Within r²SCAN, CsLu(BH$_{4}$)$_{4}$ [I4$_{1}$/a] is found to have an electron mass m* in the basal (ab) plane of 2.5 m0 and an electron effective mass along the c axis of 1.2 m0.
Within r²SCAN, La$_{4}$O$_{3}$N [Pm-3m] is found to have an ω$_{p}$ of 5.50 eV, a root-mean-square Fermi velocity of 7.37 ×10⁵ m/s and a bulk resistivity × electron mean free path of 12.2 ×10⁻¹⁶ Ω m².
ScSBr [Pmmn] was studied in r²SCAN+rVV10, where its S quadrupolar coupling constant C$_{Q}$ (absolute value) equals 2.07 MHz, its highest NQR transition frequency for S equals 1.10 MHz, its EFG V$_{zz}$ (Br) equals -10.7 ×10²¹ V/m², its asymmetry parameter of the electric field gradient at Br equals 0.21, its Br quadrupolar coupling constant C$_{Q}$ (absolute value) equals 79.9 MHz and its highest NQR transition frequency for Br equals 40.2 MHz.
Within r²SCAN, CaRh$_{3}$Ge$_{6}$ [Cmcm] is found to have an average interband ε₂ between 800 and 2500 nm of 27.
Within r²SCAN, Cs$_{4}$TeO$_{5}$ [I4] is found to have an atomic volume of 23.9 Å3/atom.
Within r²SCAN+U, CrV$_{3}$Sb$_{2}$(PO$_{4}$)$_{6}$ [P1] is found to have a density of 3.61 g cm⁻³.
ScRu$_{2}$Ga [P4/mmm] was studied in r²SCAN, where its net magnetic moment μ equals 0.09 μB/atom.
Ba2PtAs3 [Fmmm] was studied in r²SCAN+rVV10, where its number of electrons in occupied 5p states per Ba atom equals 6.0, its Ba 5p-band center vs. E$_{F}$ (occupied states) equals -13.46 eV, its number of electrons in occupied 5d states per Pt atom equals 9.1, its Pt 5d-band center vs. E$_{F}$ (occupied states) equals -3.19 eV, its number of electrons in occupied 4s states per As atom equals 1.8 and its As 4s-band center vs. E$_{F}$ (occupied states) equals -10.87 eV.